hexagonal PtSn (P6_3/mmc, No. 194), with the lattice vectors of AuSn / DFT (PBEsol) / basal-plane ρλ: 8.869 10⁻¹⁶ Ω m² / ρλ figure of merit for c-axis transport: 18.50 10⁻¹⁶ Ω m²
trigonal N3Ti2Zr (P-3m1, No. 164), -3% equibiaxial strain in (0001) / DFT (PBEsol) / cell parameter a: 2.971 angstrom / c: 7.675 angstrom / mass density: 6.481 g/cc / mean nearest-neighbour distance: 2.113 angstrom / shortest Zr–neighbor distance in the first coordination shell: 2.234 angstrom / longest Zr–neighbour distance in the first coordination sphere: 2.234 angstrom
Si2C3 (I-4m2), -2.4% uniaxial strain along [001] / GFN1-xTB (tight binding) / electron effective mass: 0.54 mₑ
cubic Ba2O7Ta2 (Fd-3m, No. 227) / MACE-MPA-0+D3(BJ) (machine-learned potential) / lowest zone-center optical phonon frequency (negative if imaginary): -92.11 1/cm
trigonal C2SiTi (P3m1, No. 156), +1% equibiaxial strain in (0001) / DFT (LDA) (remark: doubtful) / average high-frequency dielectric constant: 12.91 / orientationally averaged refractive index in the long-wavelength limit: 3.592
trigonal ordered Ta0.5Nb0.5N (P321, No. 150) / DFT (r2SCAN) (remark: doubtful: it includes the strain energy of another functional's geometry) / E_form: -1.38 eV/atom
Zn4Te3S (P-43m), -2.4% biaxial strain in the (001) plane, other dimensions held / HSE06@PBE / computed bandgap: 1.92 eV
monoclinic ordered SnS1.5Se0.5 (Cm, No. 8), Cm chemical order, 38% hetero-pairs / DFT (LDA) / V/N: 22.6 Å^3/atom